DFT results

r2SCAN meta-GGA run on orthorhombic Ba2CaF6 [Immm] finished: shear modulus = 24.9 GPa, elastic modulus = 66.6 GPa, lateral contraction ratio ν = 0.34, density = 4.51 g cm⁻³, K = 67.4 GPa, universal elastic anisotropy index = 0.41
r2SCAN meta-GGA run on monoclinic ScGa2AlO6 [C2/c] finished: shear modulus = 83.6 GPa, elastic modulus = 218 GPa, lateral contraction ratio ν = 0.30, density = 4.75 g cm⁻³, K = 181 GPa, universal elastic anisotropy index = 0.64
r2SCAN meta-GGA run on BaC6 [P63/mmc] finished: shear modulus = 95.0 GPa, elastic modulus = 235 GPa, lateral contraction ratio ν = 0.23, density = 4.07 g cm⁻³, K = 106 GPa, universal elastic anisotropy index = 16
r2SCAN meta-GGA run on orthorhombic LaPtCuIn5 [Imm2] finished: shear modulus = 33.6 GPa, elastic modulus = 88.3 GPa, lateral contraction ratio ν = 0.31, density = 8.90 g cm⁻³, K = 78.4 GPa, universal elastic anisotropy index = 0.10
r²SCAN+rVV10 run on Y2CuInTe4 [Cmcm] finished: shear modulus = 21.1 GPa, elastic modulus = 54.1 GPa, lateral contraction ratio ν = 0.28, density = 5.98 g cm⁻³, K = 41.8 GPa, universal elastic anisotropy index = 0.80
r2SCAN meta-GGA run on Zr5TiZn4 [P4/mmm] finished: shear modulus = 41.4 GPa, elastic modulus = 110 GPa, lateral contraction ratio ν = 0.33, density = 6.73 g cm⁻³, K = 108 GPa, universal elastic anisotropy index = 1.4
r2SCAN meta-GGA run on LuAu2 [I4/mmm] finished: shear modulus = 47.7 GPa, elastic modulus = 126 GPa, lateral contraction ratio ν = 0.33, density = 15.9 g cm⁻³, K = 119 GPa, universal elastic anisotropy index = 0.93
r2SCAN meta-GGA run on Pd2Se3 [R-3c] finished: shear modulus = 24.9 GPa, elastic modulus = 69.1 GPa, lateral contraction ratio ν = 0.39, density = 7.31 g cm⁻³, K = 99.6 GPa, universal elastic anisotropy index = 0.24